HSE06 + transition-state theory with r²SCAN prefactors run on H interstitial in amorphous In-Ga-Zn-O (In:Ga:Zn = 3:1:2), 168-atom model no. 6 (remark: a learned potential made the glass; the activation energy is too high, to judge by measurements; the highest saddle's energy is only estimated; corrected for the glass's own relaxation) finished: activation energy of the defect's diffusivity (charge +1, 100 to 400 °C) = 1.06 eV, log10 of the diffusivity's Arrhenius prefactor in cm²/s (charge +1, 100 to 400 °C) = -2.2